Computed values

Q: What does r2SCAN give for the (001) surface plane of Nb₂W₃ [I4/mmm]?
A: The γ_surf is 3.5 J/m^2.

Q: What does r2SCAN+rVV10 give for the (101̄1) surface plane of SrAl₅ [P6/mmm]?
A: The γ_surf is 1.0 J/m^2.

Q: What does r2SCAN+rVV10 give for the (112) surface of MgMnTe2 [P-4m2]?
A: The γ_surf is 0.5 J/m^2.

Q: What does r2SCAN give for the (001) surface plane of Li₂BaTe₂ [I4/mmm]?
A: The γ_surf is 0.5 J/m^2.

Q: What does r2SCAN+rVV10 give for the (0001) surface plane of NiV₂S₄ [P3̄m1]?
A: The γ_surf is 0.2 J/m^2.

Task: estimate the r2SCAN result for the (310) surface plane of LiHf₄N₅ [I4/m].
Answer: γ_surf 1.5 J/m^2

Task: estimate the r2SCAN result for the (0001) surface plane of Bi₂SeS₂ [R3̄m].
Answer: γ_surf 0.0 J/m^2

Task: estimate the r2SCAN+rVV10 result for the (001) surface plane of AgIn₃Sb₂Te₂ [P4̄m2].
Answer: γ_surf 0.3 J/m^2

Task: estimate the r2SCAN+rVV10 result for the (100) surface plane of CuSn₂As₃ [Cc].
Answer: γ_surf 0.8 J/m^2

Q: What does r2SCAN give for the (311) surface plane of HgGa₂O₄ [Fd3̄m] (remark: may be polar)?
A: The γ_surf is 1.1 J/m^2.

Q: What does r2SCAN give for the (102) surface plane of G-type La₂Si₂O₇?
A: The γ_surf is 1.0 J/m^2.

Task: estimate the r2SCAN+U+rVV10 result for the (021) surface plane of CuAs₂O₆ [C2/m].
Answer: γ_surf 1.1 J/m^2

Q: What does r2SCAN give for the (001) surface of U2Pt3Al [C2/m]?
A: The γ_surf is 1.4 J/m^2.

Task: estimate the r2SCAN result for the (211) surface plane of rock-salt VH.
Answer: γ_surf 2.1 J/m^2

Q: What does r2SCAN give for the (001) surface of ZrNi2Rh [Cmcm]?
A: The γ_surf is 2.2 J/m^2.

Q: What does r2SCAN+rVV10 give for the (211) surface of KPt4Ge2 [P42/mnm]?
A: The γ_surf is 1.2 J/m^2.

Q: What does r2SCAN give for the (201) surface plane of KNaGdTaO₅ [P4/nmm]?
A: The γ_surf is 0.8 J/m^2.

Task: estimate the r2SCAN result for the (101̄) surface plane of TiNb₂C₂ [C2/c].
Answer: γ_surf 2.0 J/m^2

Q: What does r2SCAN+rVV10 give for the (102) surface of Nb5Si2As [I4/mcm]?
A: The γ_surf is 2.5 J/m^2.

Task: estimate the r2SCAN result for the (010) surface plane of Mg₇SiN₆ [Ibam].
Answer: γ_surf 1.7 J/m^2

Task: estimate the r2SCAN result for the (102) surface of Ga3AlSb4 [I-42m].
Answer: γ_surf 0.6 J/m^2

Q: What does r2SCAN give for the (110) surface plane of Y₄Co₃Ga₁₆ [P4/mmm] (spin-unpolarized)?
A: The γ_surf is 1.3 J/m^2.

Q: What does r2SCAN+U+rVV10 give for the (010) surface plane of Gd₂Mo₃O₁₂ [C2/c]?
A: The γ_surf is 0.7 J/m^2.

Q: What does r2SCAN+rVV10 give for the (0001) surface plane of BiCd₂AlO₆ [R3]?
A: The γ_surf is 0.9 J/m^2.

Task: estimate the r2SCAN+U+rVV10 result for the (101̄) surface plane of K₃MoCl₆ [P2₁/c].
Answer: γ_surf 0.3 J/m^2

Q: What does r2SCAN give for the (013) surface plane of CoIr₂ [Immm]?
A: The γ_surf is 2.3 J/m^2.

Q: What does r2SCAN+rVV10 give for the (103) surface plane of KAlSb₄ [Pnma] (remark: perhaps lowered by a distortion)?
A: The γ_surf is 0.6 J/m^2.

Task: estimate the r2SCAN result for the (303̄1) surface plane of EuPd₂Al₃ [P6/mmm].
Answer: γ_surf 1.3 J/m^2

Q: What does r2SCAN give for the (001) surface plane of Ag₇PbCr₈Hf₈S₃₂ [Fmm2]?
A: The γ_surf is 0.6 J/m^2.

Task: estimate the r2SCAN result for the (100) surface plane of KCa₂Si₃O₈(OH) [P1̄].
Answer: γ_surf 0.6 J/m^2

Q: What does r2SCAN+rVV10 give for the (310) surface of Zr4TiSiSb2 [I4/mcm]?
A: The γ_surf is 1.9 J/m^2.

Task: estimate the r2SCAN result for the (211) surface plane of TiMnGa₂ [P4/mmm].
Answer: γ_surf 1.6 J/m^2